KRbAgRhF$_{6}$ in F-43m by OFR2 => heat of formation -2.0 eV atom⁻¹
MoAl$_{3}$ in P4/mmm by HSE06 => heat of formation 0.0 eV atom⁻¹
TiNb3C4 in Pm-3m by SCAN+rVV10 => heat of formation -0.8 eV atom⁻¹
Hg$_{3}$STe$_{2}$ in Cmc2$_{1}$ by r2SCAN+D3(BJ) (remark: doubtful: it includes the strain energy of another functional's geometry) => heat of formation -0.2 eV atom⁻¹
CdZrCu$_{4}$ in F-43m by HSE06 => heat of formation -0.1 eV atom⁻¹
Rh4PtAl5 in P4/mmm by r2SCAN => heat of formation -1.1 eV atom⁻¹
Li$_{2}$AuBr in Fm-3m by vdW-DF3-opt2 => heat of formation -0.8 eV atom⁻¹
Mn$_{2}$FeCoHfZrSi$_{4}$ in P2 by AM05 (remark: doubtful: it includes the strain energy of another functional's geometry) => heat of formation -0.7 eV atom⁻¹
IrAsTe in Pmn2$_{1}$ by SevenNet-0 (machine-learned potential) => heat of formation -0.4 eV atom⁻¹
CsMgAgS$_{2}$ in Cmme by SevenNet-0 (machine-learned potential) => heat of formation -1.0 eV atom⁻¹
NbV$_{3}$O$_{10}$ in Pm by rVV10 => heat of formation -2.5 eV atom⁻¹
Ba2NiN2 in Fmmm by r2SCAN+rVV10 => heat of formation -0.7 eV atom⁻¹